Calculations on the gas-phase ligand exchange WOCl4 + Ga(CH3)3 → WO(CH3)Cl3 + Ga(CH3)2Cl with transition-state theory with Eckart tunneling on PBE0-D3(BJ)//ωB97X-D3(BJ) (remark: not checked against measurements; one step's saddle wasn't found in DFT; overstated, as the saddle lies below the reactants) yield a base-10 logarithm of the limiting high-pressure rate constant k_∞ in cm³ molecule⁻¹ s⁻¹ at 100 °C of -15.9, a base-10 logarithm of the limiting high-pressure rate constant k_∞ in cm³ molecule⁻¹ s⁻¹ at 200 °C of -15.8, a base-10 logarithm of the limiting high-pressure rate constant k_∞ in cm³ molecule⁻¹ s⁻¹ at 300 °C of -15.7 and a base-10 logarithm of the limiting high-pressure rate constant k_∞ in cm³ molecule⁻¹ s⁻¹ at 400 °C of -15.5.
Calculations on the gas-phase protolysis MoCp2Cl2 + CH3OH → Mo(CH3O)CpCl2 + CpH with transition-state theory with Eckart tunneling on r²SCAN-D4//ωB97X-D3(BJ) (remark: the same calculation in ωB97M-V missed its lab check on rates; needs a change of spin, so may be far slower; another path, which needs no crossing of spins, may set the rate) yield a log10 of the high-pressure-limit rate constant (cm³ molecule⁻¹ s⁻¹) for the triplet pathway at 100 °C of -22.6, a log10 of the high-pressure-limit rate constant (cm³ molecule⁻¹ s⁻¹) for the triplet pathway at 200 °C of -20.8, a log10 of the high-pressure-limit rate constant (cm³ molecule⁻¹ s⁻¹) for the triplet pathway at 300 °C of -19.6 and a log10 of the high-pressure-limit rate constant (cm³ molecule⁻¹ s⁻¹) for the triplet pathway at 400 °C of -18.8.
Calculations on the gas-phase ligand exchange WH2Cp2 + SiH2I2 → WHCp2I + SiH3I with transition-state theory with Eckart tunneling on PW6B95-D3(BJ)//ωB97X-D3(BJ) (remark: not checked against measurements; part of the path wasn't followed, so the barrier may be higher) yield a base-10 logarithm of the limiting high-pressure rate constant k_∞ in cm³ molecule⁻¹ s⁻¹ at 100 °C of -27.7, a base-10 logarithm of the limiting high-pressure rate constant k_∞ in cm³ molecule⁻¹ s⁻¹ at 200 °C of -25.1, a base-10 logarithm of the limiting high-pressure rate constant k_∞ in cm³ molecule⁻¹ s⁻¹ at 300 °C of -23.3 and a base-10 logarithm of the limiting high-pressure rate constant k_∞ in cm³ molecule⁻¹ s⁻¹ at 400 °C of -22.1.
Calculations on the gas-phase ligand exchange Ti(CH3)2Cp2 + SiH3N(CH3)2 → Ti(N(CH3)2)(CH3)Cp2 + SiH3CH3 with transition-state theory with Eckart tunneling on r²SCAN-D4//ωB97X-D3(BJ) (remark: not checked against measurements) yield a base-10 logarithm of the limiting high-pressure rate constant k_∞ in cm³ molecule⁻¹ s⁻¹ at 100 °C of -40.8, a base-10 logarithm of the limiting high-pressure rate constant k_∞ in cm³ molecule⁻¹ s⁻¹ at 200 °C of -36.0, a base-10 logarithm of the limiting high-pressure rate constant k_∞ in cm³ molecule⁻¹ s⁻¹ at 300 °C of -32.8 and a base-10 logarithm of the limiting high-pressure rate constant k_∞ in cm³ molecule⁻¹ s⁻¹ at 400 °C of -30.6.
Calculations on the gas-phase protolysis MoO2(OH)Cl + H2O → MoO2(OH)2 + HCl with transition-state theory with Eckart tunneling on ωB97M-V//ωB97X-D3(BJ) (remark: this method missed its lab check on rates) yield a base-10 logarithm of the limiting high-pressure rate constant k_∞ in cm³ molecule⁻¹ s⁻¹ at 100 °C of -20.0, a base-10 logarithm of the limiting high-pressure rate constant k_∞ in cm³ molecule⁻¹ s⁻¹ at 200 °C of -18.7, a base-10 logarithm of the limiting high-pressure rate constant k_∞ in cm³ molecule⁻¹ s⁻¹ at 300 °C of -17.8 and a base-10 logarithm of the limiting high-pressure rate constant k_∞ in cm³ molecule⁻¹ s⁻¹ at 400 °C of -17.1.
With transition-state theory with Eckart tunneling on PW6B95-D3(BJ)//ωB97X-D3(BJ), we obtain for the gas-phase abstraction channel Ir(EtCp)(CO)2 + CH3 → Ir(cyclo[C(CHCH3)CHCHCHCH])(CO)2 + CH4 (remark: not checked against measurements) a base-10 logarithm of the limiting high-pressure rate constant k_∞ in cm³ molecule⁻¹ s⁻¹ at 100 °C of -16.6, a base-10 logarithm of the limiting high-pressure rate constant k_∞ in cm³ molecule⁻¹ s⁻¹ at 200 °C of -16.0, a base-10 logarithm of the limiting high-pressure rate constant k_∞ in cm³ molecule⁻¹ s⁻¹ at 300 °C of -15.5 and a base-10 logarithm of the limiting high-pressure rate constant k_∞ in cm³ molecule⁻¹ s⁻¹ at 400 °C of -15.1.
With transition-state theory with Eckart tunneling on ωB97M-V//ωB97X-D3(BJ), we obtain for the gas-phase ligand exchange Ti(N(CH3)2)3Cp + AlCl3 → Ti(N(CH3)2)2CpCl + Al(N(CH3)2)Cl2 (remark: not checked against measurements; in ωB97M-V at 300 °C it's limited by collisions, so only an upper bound; overstated, as the saddle lies below the reactants) a base-10 logarithm of the limiting high-pressure rate constant k_∞ in cm³ molecule⁻¹ s⁻¹ at 100 °C of -9.6, a base-10 logarithm of the limiting high-pressure rate constant k_∞ in cm³ molecule⁻¹ s⁻¹ at 200 °C of -9.6, a base-10 logarithm of the limiting high-pressure rate constant k_∞ in cm³ molecule⁻¹ s⁻¹ at 300 °C of -9.5 and a base-10 logarithm of the limiting high-pressure rate constant k_∞ in cm³ molecule⁻¹ s⁻¹ at 400 °C of -9.5.
Calculations on the gas-phase reaction Ti(CH3O)I3 + CH3OH → Ti(CH3O)2I2 + HI with transition-state theory with Eckart tunneling on PW6B95-D3(BJ)//ωB97X-D3(BJ) (remark: the same calculation in ωB97M-V missed its lab check on rates) yield a base-10 logarithm of the limiting high-pressure rate constant k_∞ in cm³ molecule⁻¹ s⁻¹ at 100 °C of -16.7, a base-10 logarithm of the limiting high-pressure rate constant k_∞ in cm³ molecule⁻¹ s⁻¹ at 200 °C of -16.1, a base-10 logarithm of the limiting high-pressure rate constant k_∞ in cm³ molecule⁻¹ s⁻¹ at 300 °C of -15.8 and a base-10 logarithm of the limiting high-pressure rate constant k_∞ in cm³ molecule⁻¹ s⁻¹ at 400 °C of -15.5.
With transition-state theory with Eckart tunneling on r²SCAN-D4//ωB97X-D3(BJ), we obtain for the gas-phase abstraction Zr(N(CH3)2)4 + H → Zr(CH3NCH2)(N(CH3)2)3 + H2 (remark: not checked against measurements) a base-10 logarithm of the limiting high-pressure rate constant k_∞ in cm³ molecule⁻¹ s⁻¹ at 100 °C of -8.7, a base-10 logarithm of the limiting high-pressure rate constant k_∞ in cm³ molecule⁻¹ s⁻¹ at 200 °C of -8.8, a base-10 logarithm of the limiting high-pressure rate constant k_∞ in cm³ molecule⁻¹ s⁻¹ at 300 °C of -8.8 and a base-10 logarithm of the limiting high-pressure rate constant k_∞ in cm³ molecule⁻¹ s⁻¹ at 400 °C of -8.9.
Calculations on the gas-phase reaction Sn(CH3)4 + PH3 → Sn(CH3)3(PH2) + CH4 with transition-state theory with Eckart tunneling on ωB97M-V//ωB97X-D3(BJ) (remark: this method missed its lab check on rates) yield a base-10 logarithm of the limiting high-pressure rate constant k_∞ in cm³ molecule⁻¹ s⁻¹ at 100 °C of -45.1, a base-10 logarithm of the limiting high-pressure rate constant k_∞ in cm³ molecule⁻¹ s⁻¹ at 200 °C of -38.4, a base-10 logarithm of the limiting high-pressure rate constant k_∞ in cm³ molecule⁻¹ s⁻¹ at 300 °C of -33.9 and a base-10 logarithm of the limiting high-pressure rate constant k_∞ in cm³ molecule⁻¹ s⁻¹ at 400 °C of -30.7.
With transition-state theory with Eckart tunneling on ωB97M-V//ωB97X-D3(BJ), we obtain for the gas-phase protolysis Rh(EtCp)(cod) + HCOOH → Rh(HCOO)(cod) + EtCpH (EtCpH: 1-ethylcyclopentadiene, cod: 1,5-cyclooctadiene) (remark: this method missed its lab check on rates; part of the path wasn't followed, so the barrier may be higher) a base-10 logarithm of the limiting high-pressure rate constant k_∞ in cm³ molecule⁻¹ s⁻¹ at 100 °C of -29.5, a base-10 logarithm of the limiting high-pressure rate constant k_∞ in cm³ molecule⁻¹ s⁻¹ at 200 °C of -26.6, a base-10 logarithm of the limiting high-pressure rate constant k_∞ in cm³ molecule⁻¹ s⁻¹ at 300 °C of -24.6 and a base-10 logarithm of the limiting high-pressure rate constant k_∞ in cm³ molecule⁻¹ s⁻¹ at 400 °C of -23.1.
Calculations on the gas-phase reaction MoCl4 + PH3 → Mo(PH2)Cl3 + HCl with transition-state theory with Eckart tunneling on PW6B95-D3(BJ)//ωB97X-D3(BJ) (remark: the same calculation in ωB97M-V missed its lab check on rates) yield a base-10 logarithm of the limiting high-pressure rate constant k_∞ in cm³ molecule⁻¹ s⁻¹ at 100 °C of -25.5, a base-10 logarithm of the limiting high-pressure rate constant k_∞ in cm³ molecule⁻¹ s⁻¹ at 200 °C of -22.9, a base-10 logarithm of the limiting high-pressure rate constant k_∞ in cm³ molecule⁻¹ s⁻¹ at 300 °C of -21.1 and a base-10 logarithm of the limiting high-pressure rate constant k_∞ in cm³ molecule⁻¹ s⁻¹ at 400 °C of -19.8.